Simulation summary

formula & symmetry & case & method & surface energy [J/m2] \\
\hline
CoAl4 & R-3m & (10-11) surface, 4.9 Å film & SevenNet-l3i5 (machine-learned potential) & 1.13 \\
NbSi₃C₄(11-20) surface & No. 160 & 6.3 Å film & PBEsol & 2.34 \\